Simulation summary

crystal	symmetry	system	functional	remark	isotropic component of the aluminum-27 hyperfine interaction [MHz]	b(²⁷Al) = (A_∥ − A_iso)/2 [MHz]
wurtzite AlN	P63mc	Ca on Al's site next to Sc on Al's site, charge +1, spin 1, about Cs symmetry, nucleus: Al with 4 N at 1.85 to 1.94 Å, 1.94 Å from the atom with the most spin, mean of 2 alike	HSE06	the isotropic part lacks core polarization	-10.9	0.48
alpha-aluminum oxide	R-3c, no. 167	complex formed by calcium incorporated on the aluminum sublattice and zirconium incorporated on the aluminum sublattice (Ca_Al–Zr_Al), charge +1, spin 1/2, about C1 symmetry, nucleus: Al with 6 O at 1.80 to 2.01 Å, 1.97 Å from the atom with the most spin	PBEsol on HSE06 geometries	the isotropic part lacks core polarization	-12.6	-0.57